According to GGA-PBEsol, K6CSe in C2/m has a unit-cell parameter a of 9.167 angstrom, a lattice parameter b of 5.290 angstrom, a ρ of 1.567 g/cm³, a nearest-neighbor distance averaged over all atoms of 3.049 angstrom and an average distance between Se and its 6 nearest neighbours of 3.250 angstrom.